Q: What does ωB97M-V//ωB97X-D3(BJ) give for gaseous FeBr(CO)4 (name: bromotetracarbonyliron) (remark: a ground state's spin is unsure)?
A: The energy change on structural relaxation of the cation after vertical ionization is -0.27 eV.

Q: What does r2SCAN+rVV10 give for the reaction Si-H* + SiHCl3 → Si-Cl* + SiH2Cl2 (ligand's swap with surface hydrogen) on H-terminated Si(100)-(2×1) with one H per dimer atom (A_cell = 1.18 nm²) (remark: its k-points omit Γ, so the gap may be too wide)?
A: The E_LUMO − E_vac of the slab after reaction, with any gaseous byproduct removed is -3.78 eV.